Computed values

tetragonal Zr4PtAu [P4/mcc, No. 124]
functional: DFT (r2SCAN)
main component V_zz of the EFG tensor at Au: 4.79 ×10²¹ V/m²
(V_xx − V_yy)/V_zz at the Au site: 0.00
absolute value of the nuclear quadrupole coupling constant of gold: 63.4 MHz
highest ν_NQR(Au): 31.7 MHz

orthorhombic MnRhPtGa [Pmmm, No. 47]
functional: DFT (r2SCAN)
main component V_zz of the EFG tensor at Pt: 16.0 ×10²¹ V/m²
(V_xx − V_yy)/V_zz at the Pt site: 0.89

rhombohedral MgIn12Sn6 [R-3, No. 148]
functional: DFT (r2SCAN)
E above hull: 91 meV atom⁻¹

orthorhombic Y3IrSn2 [Pnma, No. 62]
functional: DFT (r2SCAN)
main component V_zz of the EFG tensor at Ir: 40.8 ×10²¹ V/m²
(V_xx − V_yy)/V_zz at the Ir site: 0.06
absolute value of the nuclear quadrupole coupling constant of iridium: 806 MHz
highest ν_NQR(Ir): 403 MHz

triclinic Ge7Si25 [P1, No. 1], conduction-band electrons
functional: HSE06 + SOC
Seebeck coefficient at 300 K and a carrier concentration of 1e+21 cm⁻³: -36 μV K⁻¹

KNaHgBr4 [P21/m]
functional: r2SCAN+rVV10
main component V_zz of the EFG tensor at Hg: 10.2 ×10²¹ V/m²
(V_xx − V_yy)/V_zz at the Hg site: 0.59
absolute value of the nuclear quadrupole coupling constant of mercury: 95.1 MHz
highest ν_NQR(Hg): 50.2 MHz

monoclinic FeVSe3 [P2_1, No. 4]
functional: r2SCAN+rVV10
formation energy from the elements: -0.62 eV/atom

triclinic FeNbF6 [P-1, No. 2]
functional: r2SCAN+U
u_rms(Fe) along a at 298 K: 0.114 Å
rms displacement u_rms of Fe along [010] at T = 298 K: 0.112 Å
root-mean-square displacement of iron along the c axis at 298 K: 0.105 Å
u_rms(Nb) along a at 298 K: 0.106 Å
rms displacement u_rms of Nb along [010] at T = 298 K: 0.104 Å
root-mean-square displacement of niobium along the c axis at 298 K: 0.094 Å

TlSn5Br12 [C2/m]
functional: hybrid DFT (HSE06)
calculated VBM–CBM gap: 0.23 eV

CuNiSbS3 [P212121]
functional: r2SCAN + SOC
remark: The undoped crystal's own electrons and holes change the coefficient by 10 μV/K or more up to 10¹⁹ per cm³ at 600 K and up to 10²⁰ at 900 K, and the second set's often at heavier doping and lower temperature too. Those values hang on the gap, and on giving electrons and holes the same relaxation time. r2SCAN usually makes a gap too narrow
intrinsic c-axis thermopower at 900 K: -73 μV K⁻¹

orthorhombic SrPt2Ge [Pnma, No. 62]
functional: DFT (r2SCAN)
(V_xx − V_yy)/V_zz at the Ge site: 0.08

orthorhombic AuInTe2 [Pbcn, No. 60]
functional: r2SCAN+rVV10
main component V_zz of the EFG tensor at Au: -48.5 ×10²¹ V/m²
(V_xx − V_yy)/V_zz at the Au site: 0.13
absolute value of the nuclear quadrupole coupling constant of gold: 642 MHz
highest ν_NQR(Au): 322 MHz

Yb3Si5–4H-SiC (0001) interface
functional: DFT (r2SCAN)
interfacial energy γ: 1.86 J/m²

cubic MgTiNiIr [F-43m, No. 216]
functional: DFT (r2SCAN)
G-modulus: 49.2 GPa
elastic modulus (E): 135 GPa
Ranganathan–Ostoja-Starzewski anisotropy index: 4.6

monoclinic TlZnAsO4 [P2_1, No. 4]
functional: DFT (r2SCAN)
dimensionless Fröhlich hole–phonon coupling constant: 11.5

SrHg2Sn2 [C2/m], electrons
functional: r2SCAN + SOC
remark: The undoped crystal's own electrons and holes change the coefficient by 10 μV/K or more up to 10²¹ per cm³ at 300 K, up to 10²¹ at 600 K and up to 10²¹ at 900 K, and the second set's often at heavier doping and lower temperature too. Those values hang on the overlap, and on giving electrons and holes the same relaxation time. r2SCAN can close a real gap
Seebeck coefficient at 300 K and a carrier concentration of 1e+21 cm⁻³: -4 μV K⁻¹

hexagonal In2TeSe [P-6m2, No. 187], hole transport
functional: r2SCAN + SOC
remark: The undoped crystal's own electrons and holes change the coefficient by 10 μV/K or more up to 10¹⁸ per cm³ at 600 K and up to 10¹⁹ at 900 K, and the second set's often at heavier doping and lower temperature too. Those values, of which some even have their sign reversed, hang on the gap, and on giving electrons and holes the same relaxation time. r2SCAN usually makes a gap too narrow. HSE06 gives these bands a gap of 0.59 eV
largest ratio of power factor to scattering time at 900 K: 15 ×10¹⁰ W/(m K² s)

orthorhombic La11Au4Al9 [Cmmm, No. 65], 197Au Mössbauer effect
functional: DFT (r2SCAN)
Au Mössbauer ΔE_Q: 4.13 mm/s
main component V_zz of the EFG tensor at Au: 38.1 ×10²¹ V/m²
(V_xx − V_yy)/V_zz at the Au site: 0.36

monoclinic Rb8I3Br4 [C2/m, No. 12]
functional: r2SCAN+rVV10 shifted to the HSE06 gap
calculated onset energy in excess of the band gap E_g: 0.26 eV
optical absorption edge at 10 μm⁻¹ (direct transitions only): 0.85 eV
coefficient of direct absorption for 589 nm light: 6.1 per μm
ideal PCE at 0.5 μm absorber thickness (direct transitions only): 8.1 %

tetragonal HoAu2Si2 [I4/mmm, No. 139]
functional: DFT (r2SCAN)
main component V_zz of the EFG tensor at Au: -12.1 ×10²¹ V/m²
(V_xx − V_yy)/V_zz at the Au site: 0.00
absolute value of the nuclear quadrupole coupling constant of gold: 160 MHz
highest ν_NQR(Au): 80.2 MHz
main component V_zz of the EFG tensor at Si: -0.21 ×10²¹ V/m²

orthorhombic Ge2ON2 [Cmc2_1, No. 36], substitutional Sb impurity at the Ge site, in equilibrium with the competing phases the host would decompose into
functional: r2SCAN with HSE06 band edges
formation energy in the +1 charge state with the Fermi level at the valence band maximum: 0.10 eV

orthorhombic LaNi4Ir [Cmmm, No. 65], 193Ir Mössbauer effect
functional: DFT (r2SCAN)
Ir Mössbauer ΔE_Q: -4.18 mm/s
main component V_zz of the EFG tensor at Ir: -24.7 ×10²¹ V/m²
(V_xx − V_yy)/V_zz at the Ir site: 0.78

monoclinic CuNbO3 [C2/m, No. 12]
functional: DFT (r2SCAN)
polaronic electron mass: 11 m₀

KHgAs [P63/mmc]
functional: r2SCAN+rVV10
absolute value of the nuclear quadrupole coupling constant of mercury: 456 MHz
highest ν_NQR(Hg): 228 MHz